DFT results

Compound & Space group & Functional & G [GPa] & Young's modulus E [GPa] & experiment \\
\hline
Mo4Fe4Si7 & I4/mmm & r2SCAN & 120 & 303 & - \\
β-Ti$_3$Au & Pm$\bar{3}$n, #223 & PBEsol & 79.4 & 203 & - \\
TaIr$_2$Zn & I4/mmm, #139 & r2SCAN & 113 & 298 & - \\
bismuth scandium oxide & R3c, #161 & r2SCAN+rVV10 & 44 & 116 & - \\
Y3GaN2 & P63/mmc & r2SCAN & 74 & 182 & - \\
Nb$_5$B$_6$ & Cmmm, #65 & r2SCAN & 213.5 & 511 & - \\
CaRhZn$_3$ & P4/nmm, #129 & r2SCAN & 17 & 48 & - \\
MgMo$_2$O$_4$ & Fd$\bar{3}$m, #227 & r2SCAN+U & 43 & 118 & - \\
Sc$_2$Mo & P4/nmm, #129 & PBEsol & 41 & 106 & - \\
tetraboron carbide & Cm, #8 & r2SCAN+rVV10 & 212 & 494 & B4C (R-3m): shear modulus = 190 GPa (300 K), Young's modulus = 441 GPa (ceramic, hot pressed) \\
SrNiSi$_3$ & I4mm, #107 & r2SCAN & 63 & 155 & - \\
θ-dinickel silicide & - & r2SCAN & 68 & 186 & Ni2Si (Pnma): Young's modulus = 160.88 GPa \\
NaRhO$_2$ & P6$_3$/mmc, #194 & r2SCAN+rVV10 & 65 & 169 & - \\
cubic antiperovskite Ca$_3$GeO & - & r2SCAN & 55.6 & 130 & - \\
BaSiSe$_3$ & C2/m, #12 & r2SCAN+rVV10 & 14 & 37 & - \\
Cs$_3$Mg$_2$H$_7$ & I4/mmm, #139 & r2SCAN & 15 & 37 & - \\